DFT results

- CaZrIr2 (P4/mmm): DFT (r2SCAN) calculated electronic band gap 0.00 eV
- ZrO2 (P42/nmc), +4.5% shear strain between [100] and [001]: rigid-ion Morse (force field) (remark: doubtful) strain energy 7.726 meV/atom, τ 4.983 GPa
- SnPbGe7Si (Cm): DFT (PBEsol) enthalpy of formation 0.10 eV/atom
- MgBe₂SeS₂ (Cc), +1.2% uniaxial strain along [001]: r²SCAN+D4 strain energy 0.808 meV/atom, uniaxial normal stress (compression negative) 1.256 GPa
- Ti₄AuZnC₂ (P-6m2): MS2 (remark: doubtful: the average over energy may be far from the value at the Fermi level itself, and can even change the other way) density of states within about 0.2 eV of the Fermi energy 0.630 states/eV per atom
- YInSe₂ (R3m): hybrid DFT (HSE06) enthalpy of formation -1.46 eV/atom
- PtCu2 (P-62m), on the lattice of NiCu2: r²SCAN+rVV10 calculated electronic band gap 0.00 eV
- ordered Mg₀.₂Zn₀.₈S (R-3m): mBEEF (remark: doubtful: it includes the strain energy of another functional's geometry) enthalpy of formation -0.72 eV/atom